Computed values

Q: What does HSE06 on r2SCAN+rVV10 geometries give for a 6-layer stack of BN in Ab Bc Ca Bc Ca Bc stacking (sites labeled bottom to top, uppercase for anions and lowercase for cations) (remark: not checked against measurements)?
A: The layer-resolved VBM weight (layer 6, numbered bottom to top) is 0.00 %, the E_C(M) − E_vac,top is -0.997 eV, the layer 1 contribution to the CBM (layers counted from the bottom) is 6 %, the layer 2 contribution to the CBM (layers counted from the bottom) is 18 %, the layer 3 contribution to the CBM (layers counted from the bottom) is 44 % and the layer 4 contribution to the CBM (layers counted from the bottom) is 20 %.